DFT results

Calculations on the first transition state in the aqueous cleavage of the Si-Sb bond of Si(OH)3-SbH2 (a cluster model of antimony-doped silicon) by OH⁻ (3 further explicit waters, etchant at 1 mol/L, associative path; at this point: Si-O forms) with B3LYP-D4/C-PCM yield a Si-Sb bond distance (bond to the leaving group) of 2.591 Å, a magnitude of the imaginary frequency ν‡ of 143 cm⁻¹, an internuclear distance of the nascent Si–O bond of 2.455 Å and an entering group–reaction centre–leaving group angle of 77 °.